DFT results

1. BN, nanosheet: LDA frequency of the lowest Γ-point optical mode (negative values denote imaginary frequencies) 819.9 cm-1
2. La2FeScO6 (space group P4/mmm, #123): MACE-MPA-0 (machine-learned potential) frequency of the lowest Γ-point optical mode (negative values denote imaginary frequencies) -131.4 cm-1
3. hexagonal close-packed Mg, (10-10) plane strained biaxially by -1.5%: PBEsol frequency of the lowest Γ-point optical mode (negative values denote imaginary frequencies) 135.1 cm-1
4. CaPb2PSb (space group P3m1): PBE frequency of the lowest Γ-point optical mode (negative values denote imaginary frequencies) 35.32 cm-1
5. alpha-MoSi2 (space group I4/mmm): PBEsol frequency of the lowest Γ-point optical mode (negative values denote imaginary frequencies) 278.2 cm-1
6. InGaN2 (space group R-3m, #166): MACE-MPA-0 (machine-learned potential) frequency of the lowest Γ-point optical mode (negative values denote imaginary frequencies) 101.4 cm-1
7. InAlPAs (space group R3m, #160): PET-OMat-S (machine-learned potential) frequency of the lowest Γ-point optical mode (negative values denote imaginary frequencies) 67.12 cm-1
8. BiSbSe2Te (space group R3m, #160), (0001) plane strained biaxially by -1.2%: LDA frequency of the lowest Γ-point optical mode (negative values denote imaginary frequencies) 52.67 cm-1
9. SiSn (space group P63mc, #186), ε_biax = +1% in the (0001) plane, all other strains zero: GFN1-xTB (tight binding) frequency of the lowest Γ-point optical mode (negative values denote imaginary frequencies) 29.98 cm-1
10. ZnSe (space group P4/nmm), +3% biaxial strain in the (001) plane: PBEsol+D3(BJ)-ATM frequency of the lowest Γ-point optical mode (negative values denote imaginary frequencies) 71.91 cm-1
11. NiAg (space group R-3m), +1% uniaxial strain along [0001]: SevenNet-l3i5 (machine-learned potential) frequency of the lowest Γ-point optical mode (negative values denote imaginary frequencies) 97.15 cm-1
12. In3GaSe3S (space group P3m1, #156): PBE+D3(BJ) frequency of the lowest Γ-point optical mode (negative values denote imaginary frequencies) 18.59 cm-1
13. rutile ZnF2 (space group P42/mnm), +1.5% shear strain between [001] and [100]: PBE frequency of the lowest Γ-point optical mode (negative values denote imaginary frequencies) 71.24 cm-1, average ε_∞ 2.567, direction-averaged n(0) 1.602 [experiment: unstrained ZnF2 (rutile, P42/mnm): refractive index = 1.497 (single crystal)]
14. TlGaPAs (space group Pmm2, #25): r2SCAN+D3(BJ) frequency of the lowest Γ-point optical mode (negative values denote imaginary frequencies) 51.10 cm-1
15. WP (space group P-6m2, #187): PET-OMAD-S (machine-learned potential) frequency of the lowest Γ-point optical mode (negative values denote imaginary frequencies) 394.7 cm-1
16. AlBNP (space group P3m1), +1% biaxial strain in the (0001) plane: LDA frequency of the lowest Γ-point optical mode (negative values denote imaginary frequencies) 183.3 cm-1
17. InGaPSb (space group Pmm2), -1.2% biaxial strain in the (100) plane: PBE frequency of the lowest Γ-point optical mode (negative values denote imaginary frequencies) 53.34 cm-1
18. Ni2Mo (space group P63/mmc, #194): PET-OMat-S (machine-learned potential) frequency of the lowest Γ-point optical mode (negative values denote imaginary frequencies) 79.72 cm-1
19. PSbO4 (space group Cmmm, #65): SevenNet-0 (machine-learned potential) frequency of the lowest Γ-point optical mode (negative values denote imaginary frequencies) -375.3 cm-1
20. In10GaGe (space group C2): PET-OMAD-S (machine-learned potential) frequency of the lowest Γ-point optical mode (negative values denote imaginary frequencies) 18.13 cm-1
21. ZrTiO4 (space group Cmmm, #65), -0.75% [001] uniaxial strain: PBE frequency of the lowest Γ-point optical mode (negative values denote imaginary frequencies) -197.3 cm-1
22. BaPbZr2O6 (space group Cmmm, #65): MACE-MPA-0 (machine-learned potential) frequency of the lowest Γ-point optical mode (negative values denote imaginary frequencies) -101.2 cm-1
23. GeSiO4 (space group C2221), -1% biaxial strain in the (010) plane: MACE-MPA-0 (machine-learned potential) frequency of the lowest Γ-point optical mode (negative values denote imaginary frequencies) 52.58 cm-1
24. AlB2N2P (space group P3m1, #156): PBE frequency of the lowest Γ-point optical mode (negative values denote imaginary frequencies) 203.5 cm-1